DFT results

According to DFT-r2SCAN, Al solute at the (10-11)[1-210] symmetrical tilt grain boundary in hcp Ru (one solute per 0.66 nm² of boundary area) (remark: this method missed its lab check) has a minimum segregation energy over all sites, relative to a substitutional site in bulk Ru (negative if bound) of -0.51 eV.